Calculated properties

In migration by the interstitial mechanism in AlN (space group P63mc) (wurtzite, charge +3) was studied in r²SCAN (remark: r2SCAN's barrier changed by +0.38 eV from the smaller supercell to the larger, so it may not be converged in the cell's size; In r2SCAN a form with the displaced host atom further from the guest, or the host further rearranged, lies up to 0.3 eV below the lowest compact form), where its migration barrier within the (0 0 1) plane equals 1.89 eV and its upper limit of the migration energy for three-dimensional diffusion equals 2.12 eV.
The (100) surface of Cu2SiSe3 (space group Cmc21) (ending in CuSe over SiSe) was studied in r²SCAN, where its surface energy equals 0.2 J/m².